Calculated properties

YLuSi2O7 [C2] by r2SCAN+D3(BJ)-ATM → total (electronic + ionic) dielectric constant 8.6
AlInSSe2 [Cc] by DFT (PBEsol) → total (electronic + ionic) dielectric constant 10.8
sodium lithium hafnium sulfide NaLi3HfS4 [P-43m] by DFT (PBEsol) → total (electronic + ionic) dielectric constant 6.0
AlB4N3P2 [Imm2] by DFT (PBEsol) (remark: doubtful) → total (electronic + ionic) dielectric constant 11.5